Computed values

[r2SCAN+rVV10] Sn(NMe2)4 adsorbed on α-cristobalite SiO2(101) with 4.9 Si-CH3 per nm², coverage 0.61 per nm², intact (remark: not checked against measurements; at best metastable, as a reacted form is lower in r2SCAN+rVV10): adsorption energy, defined as E(adsorbate/surface) − E(surface) − E(free adsorbate) = -0.58 eV